Calculated properties

HSE06 run on As on Ga's site with added H near the interface of Al2O3 on cation-terminated In0.5Ga0.5As(001), 3.1 Å below interface 1 on the In0.5Ga0.5As side, top Al2O3/cation-terminated In0.5Ga0.5As(001) interface (remark: one site in one model; the defect moves or rebonds away from this site; the passivant doesn't stay bonded at the defect; not checked against measurements) finished: binding energy (positive if bound) relative to interstitial H 7.3 Å into the In0.5Ga0.5As, Fermi level at the CBM of In0.5Ga0.5As = 0.89 eV
r2SCAN+rVV10 with HSE06 band edges + a polaron self-interaction correction run on In3AlAs4 (P-43m), K on Al's site, an ordered alloy, with the pure elements as reservoirs (remark: not converged with the cell's size; not checked against measurements) finished: formation energy (EF = Eg/2) = 2.84 eV, stable charge state q at midgap EF = -1 e